We ran optB88-vdW on rhombohedral HgCl2 (#166) and found that its single-crystal elastic constant C33 is 27.74 GPa, its single-crystal elastic constant C44 is 7.14 GPa and its Poisson's ratio (Voigt–Reuss–Hill average) is 0.332. When tetragonal SnZrBa2O6 (#123) is calculated with DFT-PBEsol (remark: doubtful), the hole eff. mass (directional harmonic avg.) is 1.336 m₀.